DFT results

formula  space group  case  theory  remark  result
MgGa2GeN4  I-42m  -  DFT (r2SCAN)  -  electron band mass 0.21 mₑ
ScHf4N4  I4/m  neutral missing Sc atom, 36-atom simulation cell, with respect to the elemental phases  hybrid DFT (HSE06)  doubtful: it includes the strain energy of another functional's geometry  E_f 2.51 eV